Compound & Symmetry & Theory & Remark & Formation energy [eV per atom] \\
\hline
ZrTh$_3$N$_4$I$_4$ & I4mm, #107 & rev-vdW-DF2 & - & -1.93 \\
In$_3$Y$_2$LaSe$_6$ & C2/m, #12 & HSE06 & - & -1.50 \\
In$_3$BiS$_6$ & P2$_1$/m, #11 & LDA & doubtful: it includes the strain energy of another functional's geometry & -0.60 \\
Zn$_2$Ca$_3$Sr & P4mm, #99 & r²SCAN & - & -0.15 \\
CuSn3O4 & I4mm & rev-vdW-DF2 & doubtful & -1.20 \\
Pt$_2$YMg & P4/mmm, #123 & TM & doubtful: it includes the strain energy of another functional's geometry & -0.88 \\
GaTi$_3$C & P4/mbm, #127 & PBEsol & - & -0.70 \\
AlCuCoTa & F-43m, #216 & PBEsol & - & -0.30 \\
Fe4Si3Ge & Im-3m & MACE-MPA-0 (machine-learned potential) & - & -0.35 \\
Ag$_2$SiS$_3$ & P2$_1$/c, #14 & HSE06 & - & -0.47 \\
Cr$_7$V & I4/mmm, #139 & r2SCAN+rVV10 & doubtful: the reference from which the result counts may be unsound & 0.17 \\
Al$_2$Ga$_4$PSb$_5$ & R3, #146 & PET-OMat-S (machine-learned potential) & - & -0.16 \\